With r2SCAN meta-GGA, we obtain for NaEuAlH6 in F-43m, No. 216 a saturation magnetic polarisation J_s of 0.84 T. With r2SCAN meta-GGA, we obtain for Fe2Co5 in P-1, No. 2 a DOS at E_F of 0.77 per eV per atom. With r²SCAN with spin–orbit coupling, we obtain for LaFeGeN in P4/nmm, No. 129 a spin magnetization of 0.39 T. With r²SCAN+rVV10, we obtain for Ba2AuZnN in P2_1/m, No. 11 an ω_p of 2.67 eV, a v_F,rms of 3.42 ×10⁵ m/s, an interconnect figure of merit ρλ of 25.8 ×10⁻¹⁶ Ω m², a min. plasma freq. of 1.88 eV, a largest principal plasma frequency of 3.25 eV and a ρλ along the most favorable axis of 20.6 ×10⁻¹⁶ Ω m². Calculations on Hf6Fe5Rh in Immm with r2SCAN meta-GGA yield an E_f of -0.27 eV/atom. With r2SCAN meta-GGA, we obtain for Mg2ZrS4 in P4122 an electric field gradient V_zz at Zr of -0.71 ×10²¹ V/m², an asymmetry parameter of the electric field gradient at Zr of 0.63, an absolute value of the nuclear quadrupole coupling constant of zirconium of 3.02 MHz and a highest Zr NQR frequency of 0.848 MHz. With r²SCAN+rVV10, we obtain for KSbI4 in C2/m, No. 12 a calculated minimum direct band gap of 1.84 eV and a bandgap calculated with spin–orbit coupling (SOC) of 1.43 eV. With r2SCAN meta-GGA, we obtain for Zr3Co8Ga in P3m1 an average volume per atom of 13.5 Å3/atom. Calculations on AlB2-type ThAl2 with r2SCAN meta-GGA yield an ω_p of 2.18 eV, a v_F,rms of 5.21 ×10⁵ m/s, an interconnect figure of merit ρλ of 57.3 ×10⁻¹⁶ Ω m², a min. plasma freq. of 1.94 eV, a largest principal plasma frequency of 2.28 eV and a ρλ along the most favorable axis of 52.8 ×10⁻¹⁶ Ω m². Calculations on ScGe2TaO8 in I-4m2, No. 119 with r2SCAN meta-GGA yield an average net Bader charge per Sc atom of 2.18 e, an average net Bader charge per Ge atom of 2.47 e, an average net Bader charge per Ta atom of 3.11 e and an average net Bader charge per O atom of -1.28 e. Calculations on C16H26Cl2N4O4Pt in P-1 with r²SCAN+rVV10 yield an average volume per atom of 9.0 Å3/atom. Calculations on YInTe2 in R3m, No. 160 with r²SCAN+rVV10 yield a 11 component of the elastic stiffness tensor in Voigt notation of 53.7 GPa, a 12 component of the elastic stiffness tensor in Voigt notation of 19.7 GPa, a 13 component of the elastic stiffness tensor in Voigt notation of 22.1 GPa, a 33 component of the elastic stiffness tensor in Voigt notation of 66.1 GPa, a 44 component of the elastic stiffness tensor in Voigt notation of 20.1 GPa and a 14 component of the elastic stiffness tensor in Voigt notation of -2.7 GPa. With r2SCAN meta-GGA, we obtain for BaLaRh2In4 in Amm2, No. 38 an ω_p of 3.35 eV, a v_F,rms of 5.29 ×10⁵ m/s, an interconnect figure of merit ρλ of 24.8 ×10⁻¹⁶ Ω m², a min. plasma freq. of 3.20 eV, a largest principal plasma frequency of 3.56 eV and a ρλ along the most favorable axis of 21.4 ×10⁻¹⁶ Ω m². With r2SCAN meta-GGA, we obtain for NiRh2Zn in P4/mmm, No. 123 an ε_2^inter(3 eV) of 14 and an ε_2^inter(5 eV) of 4.6. Calculations on Y6GaSn2 in P-62m, No. 189 with r2SCAN meta-GGA yield an electric field gradient V_zz at Ga of -6.57 ×10²¹ V/m², an asymmetry parameter of the electric field gradient at Ga of 0.00, an absolute value of the nuclear quadrupole coupling constant of gallium of 27.1 MHz, a highest Ga NQR frequency of 13.6 MHz, an electric field gradient V_zz at Sn of 5.47 ×10²¹ V/m² and an asymmetry parameter of the electric field gradient at Sn of 0.00. With r2SCAN meta-GGA, we obtain for SrMgAg2Zn2 in P-3m1, No. 164 a DOS at E_F of 0.40 per eV per atom. With r2SCAN meta-GGA, we obtain for CaTiIr2Ga in I-4m2, No. 119 a C_abs/V of a small sphere in water (400–700 nm) of 13 μm²/μm³ and a C_abs/V of a small sphere in water (700–1350 nm) of 5.9 μm²/μm³. Calculations on YZrCu6 in Pmm2 with r2SCAN meta-GGA yield an average volume per atom of 15.2 Å3/atom. With r2SCAN meta-GGA, we obtain for Ca8Rh2Au3 in Cmmm, No. 65 an average volume per atom of 26.7 Å3/atom. With r2SCAN meta-GGA, we obtain for La3Pt2Zn4 in C2/m an ε_2^inter(0.5 eV) of 95, an ε_2^inter(0.75 eV) of 65, an ε_2^inter(1 eV) of 45, an ε_2^inter(1.25 eV) of 31, an ε_2^inter(1.5 eV) of 22 and an ε_2^inter(2 eV) of 9.3. With r2SCAN meta-GGA, we obtain for Ba4MnPa3O12 in Im-3m a CIELAB lightness L* of 44, an a* of 0.00, a color parameter b* of -1 and a colour coordinate C* (CIELAB) of 2. Calculations on Sb3Te2S8 in C2/m, No. 12 with r²SCAN+rVV10 yield a volumetric mass density of 4.22 g cm⁻³. Calculations on MoNiP2 in P6_3/mmc, No. 194 with r2SCAN meta-GGA yield a mean imaginary part of the interband dielectric function from 800 to 2500 nm of 26. With r²SCAN with spin–orbit coupling, we obtain for Sr2PtSnO6 in P21/c a SOC-induced valence-band spin splitting of 0.00 meV, a linear-in-k valence-band spin-splitting parameter of 0.00 eV Å, a SOC-induced conduction-band spin splitting of 0.00 meV and a spin-splitting strength α in the conduction band of 0.00 eV Å.